Formula; Symmetry; Case; Theory; Remark; Result
H2(ads) on (Ni,Si)-terminated NiSi(111) with H preadsorbed at 5.2 nm⁻²; -; 1.16 nm² cell; r2SCAN+rVV10//rev-vdW-DF2; "the same calculation in rev-vdW-DF2 missed its lab check on clean surfaces; the search may have missed a lower arrangement of the layer"; surface binding energy of the adsorbate, E_b (negative if bound) -0.19 eV
wurtzite GaN; P63mc; chromium-on-gallium substitution (Cr(Ga)), charge +1, spin 1, about C3v symmetry, nucleus: Ga with 4 N at 1.94 to 1.95 Å, 5.52 Å from the atom with the most spin, mean of 3 alike; DD-PBE0 on HSE06 geometries; -; atomic spin population (Voronoi partitioning) 0.000 electrons
a-In–Ga–Zn–O with cation ratio In:Ga:Zn = 10:1:1; -; "O atom (bonded to 3 In and 1 Ga; 3.40 Å from the defect) at interstitial H (charge -1; as H on metal; nearest metals In at 1.8 Å, In at 2.1 Å, In at 2.9 Å, In at 2.9 Å and In at 3.2 Å)"; LAK on r2SCAN geometries; "such values missed their lab check; a learned potential made the glass; usually not the lowest form at this charge"; ¹⁷O NMR quadrupolar coupling parameter C_Q -0.70 MHz
the aqueous cleavage of the Si-O bond of Si(OSiH3)(OH)2-OSiH3 (a cluster model of SiO2) by OH⁻; -; 3 further explicit waters, etchant at 1 mol/L, associative path; ωB97M-V/C-PCM//B3LYP-D4; "this method missed its lab check; the change with temperature is unreliable"; common logarithm of the transition-state theory (TST) rate per bond per second in 1 molar etchant at 80 °C 5.0
Ir; Fm-3m; Cl trapped at a vacancy, Cl next to 9 Ir; DFT-r2SCAN; rough, from a coarse k-mesh; trace of the relaxation volume tensor 4.4 Å³
single Cu adatom on Cu(100) with a 3:1 Cu:Ni mixed surface layer; -; -; transition-state theory on PBEsol with r2SCAN+rVV10's prefactor; "not checked against measurements; the added element's arrangement is assumed"; "jump rate per path along the easiest diffusion direction at 25 °C 1.2 s⁻¹; jump rate per path along the easiest diffusion direction at 100 °C 400 s⁻¹; jump rate per path along the easiest diffusion direction at 250 °C 290000 s⁻¹; jump rate per path along the easiest diffusion direction at 400 °C 1.1e+07 s⁻¹"
amorphous Al2O3 with 7.2 OH per nm²; -; reaction O-H* + BuCHCH2 → O-(BuCHCH2·H)* (BuCHCH2 = 1-hexene), 1.11 nm² cell; rev-vdW-DF2//r2SCAN+rVV10; "not checked against measurements; one patch of a glass that a learned potential made; the slab has a lower form"; energy of the adsorbed products relative to the separated reactants -0.89 eV
indium aluminum nitride InAl7N8; Cm; chromium-on-aluminum substitution (Cr(Al)), an ordered alloy, on the 4b site with 4 N neighbours at a mean 1.89 Å; r2SCAN with HSE06 band edges; this method missed its lab check; lowest stable charge state -1 e
elementary step CH3CH(CH)NCH* → CH3CHCH* + HCN* on CoAl(110) with mixed Al/Co termination; -; -; rev-vdW-DF2; -; "nitrogen-carbon distance in the activated complex (bond being broken) 1.89 Å; magnitude of the imaginary frequency at the transition state in the rigid-slab approximation 434 cm-1; Bader charge on the adsorbate in the transition state (net) -1.85 e; ΔZPE‡ (forward) -0.10 eV"
nitrogen substituted on the oxygen site at the 180° domain wall on (010) in ferroelectric Pca2_1 HfO2; -; with the tetragonal pattern reversed and the polar layers in register, which is locally Pbca, at +1% biaxial strain across the polar axis, charge -1, defect at (0.25, 0.75, 0.25) of the non-polar parent's cell, 3-fold O site, one defect per 53 Å² of wall; r2SCAN on r2SCAN+rVV10 geometries; "not checked against measurements; uncorrected for its images' field, which can attract the wall"; "defect–domain-wall binding energy (positive = attractive) 0.071 eV; defect energy offset between the two domains, magnitude 0.000 eV"
SiH2N(C(CH3)(NCH3))(CH3) at the Co/Si-terminated CoSi(100) surface; -; -; r2SCAN+rVV10//rev-vdW-DF2; "the same calculation in rev-vdW-DF2 missed its lab check; the slab's lower magnetic state isn't used"; formation energy relative to CH4(g), NH3(g), SiH4(g) and H2(g) 1.96 eV
(La, Ga) co-substituted perovskite CaTiO3 (4 La on Ca sites and 4 Ga on Ti sites per 8 formula units); -; one quasi-random cell, stress-free, space group P1; r2SCAN+rVV10; not checked against measurements; "average bond length d_av of Ca 2.517 Å; length of the shortest bond to any calcium atom 2.339 Å; Ca-site ECoN 7.8; maximum deviation of calcium from its ideal crystallographic position 0.27 Å; average bond length d_av of La 2.563 Å; length of the shortest bond to any lanthanum atom 2.345 Å"
Ge(110), with one H on each top Ge atom; -; etch step (*Ge)(*GeH)2GeH + H2(g) → (*Ge)(*GeH)GeH2 + *GeH2 (H2 breaking the Ge-Ge chain bond), 1.36 nm² cell; HSE06-D3(BJ)//r2SCAN+rVV10 with a CCSD(T) cluster correction; not checked against measurements; "reactant adsorption energy (negative if bound) -0.04 eV; ΔE (separated reactants → product) 0.91 eV"
Zr single atom + 2 V_S2 (adjacent columns) in free-standing 1H-MoS2 monolayer; -; -; HSE06+rVV10 on r2SCAN+rVV10 geometries; "not checked against measurements; a trap on the path costs more to leave; assumes that the spin changes freely; leaving the opening costs more"; through-sheet diffusion barrier from where the atom lands 2.17 eV
non-crystalline Si3N4 with 4.3 surface NH2 and 4.3 surface NH per square nanometer; -; "reaction N-H* + Hf(MeCp)2Me(OMe) → N-Hf(MeCp)2Me* + MeOH (Hf(MeCp)2Me(OMe) = methoxo(methyl)bis(methylcyclopentadienyl)hafnium) at a full inhibitor layer of butanal (bound by butanal → C4H8O*; 0.9 per nm²), 1.16 nm² cell"; ωB97M-V//r2SCAN+rVV10; "not checked against measurements; its edge-sharing tetrahedra may be unusually reactive; one patch of a glass that a learned potential made; the slab has a lower form"; "transition-state energy relative to the separated reactants -0.02 eV; activation energy from the adsorbed state 1.23 eV; E_TS(inhibited) − E_TS(uninhibited), each at its best site 0.16 eV; energy of the adsorbed products relative to the separated reactants -0.74 eV; ΔE_r for non-interacting reactants going to non-interacting products -0.16 eV"
amorphous InGaZnO4 of low density (4.75 g/cm³); -; "O atom (bonded to 1 In, 1 Ga and 2 Zn; 3.35 Å from the defect) at an O vacancy (charge 0; the missing O was bonded to 2 In and 1 Zn; nearest metals In at 1.8 Å, Zn at 2.2 Å, In at 2.5 Å, Ga at 3.3 Å and In at 3.6 Å)"; HSE06 on r2SCAN geometries; "such values missed their lab check; a learned potential made the glass; includes a lasting rearrangement of the glass"; ¹⁷O NMR quadrupolar coupling parameter C_Q 2.17 MHz
AlHF2* → AlHF* + F* on the Al-terminated Al3Ti(110) surface; -; -; RPBE//rev-vdW-DF2; this method puts whole depositions too far uphill; reaction energy with each species adsorbed separately 0.46 eV
inward diffusion of P at the Ni-terminated δ-Ni2Si(100) surface; -; axes b < a < c, 1.9 P atoms/nm², from its most stable site on the surface to that up to 2.15 Å deep; rev-vdW-DF2 + harmonic transition-state theory; "not checked against measurements; the saddle leads to a state with a displaced host atom"; "lg(k/s⁻¹) at 200 °C -2.8; lg(k/s⁻¹) at 300 °C -0.1; lg(k/s⁻¹) at 400 °C 1.7"
aqueous cleavage of the Ga-N bond of [Ga(OH)3-NH2]⁻ (a cluster model of GaN in an alkali) by H2O2 (keeping its O-O bond); -; 3 further explicit waters, etchant at 1 mol/L, a path on which the metal first binds the new group; ωB97M-V/SMD//B3LYP-D4; "this method missed its lab check; the metal has fewer neighbors than in many solids, so may react far more easily than its film; the metal may hold too few waters; ωB97M-V's barriers on metals are below measured ones"; "gas-phase electronic energy term in the Gibbs free energy barrier ΔG‡ at 25 °C 80.9 kJ mol⁻¹; solvation part of ΔG_act (continuum model, T = 25 °C) -50.5 kJ mol⁻¹; zero-point component ΔE_ZPE of the Gibbs activation energy at 25 °C -1.4 kJ mol⁻¹; thermal correction to ΔH‡ at 25 °C (ZPE not included) -2.0 kJ mol⁻¹; entropic barrier −TΔS‡ at 25 °C 3.9 kJ mol⁻¹"
methylated amorphous SiO2 with 2.8 Si-CH3/nm² and 1.4 OH/nm² (model of SiOCH); -; reaction O-H* + SiMe2Cl2 → O-SiMe2Cl* + HCl (SiMe2Cl2 = dichlorodimethylsilane), 1.45 nm² cell, gas at 10 Pa; transition-state theory on ωB97M-V//r2SCAN+rVV10; "r2SCAN+rVV10 missed its lab check on sticking probabilities; one patch of a glass that a learned potential made; the slab may have a lower form"; "log₁₀ of the net reaction rate per surface site (s⁻¹) at 150 °C, side reactions ignored -7.4; log₁₀ of the net reaction rate per surface site (s⁻¹) at 250 °C, side reactions ignored -6.2; log₁₀ of the net reaction rate per surface site (s⁻¹) at 350 °C, side reactions ignored -5.3; log₁₀ of the net reaction rate per surface site (s⁻¹) at 450 °C, side reactions ignored -4.6"
gas-phase dissociative electron attachment e⁻ + GeF4(NMe3) → GeF4⁻ + NMe3; -; -; PBE0-D3(BJ)//ωB97X-D3(BJ); not checked against measurements; thermochemical threshold at 0 K -0.57 eV
surface step cyclo[CH2CH2CH2CH2CH2]* → cyclo[CH2CH2CH2CH2CH]* + H* on the Al-terminated θ-CuAl2(001) surface; -; -; optB88-vdW//rev-vdW-DF2; the same calculation in rev-vdW-DF2 missed its lab check; "forward barrier E_a,fwd, referenced to the adsorbed reactant 1.34 eV; apparent activation energy relative to the gas-phase reactant 0.87 eV"
BCl3 adsorbed on Si(110), with one H on each top Si atom; -; coverage 0.80 per nm², intact; rev-vdW-DF2//r2SCAN+rVV10; not checked against measurements; adsorption energy, negative when adsorption is favourable -0.28 eV
free-standing (211) slab of antipolar orthorhombic (Pbca) ZrO2 with 5 cation layers; -; indexed on a 10.1 × 5.3 × 5.1 Å cell, with 8 H2O taken up on each face per 91 Å² cell; r2SCAN+rVV10; not checked against measurements; "excess energy over the bulk monoclinic (P21/c) polymorph and free H2O molecules at 0 K -57.7 meV per cation; parent-crystal ΔE vs. bulk monoclinic (P21/c) 21.0 meV per cation"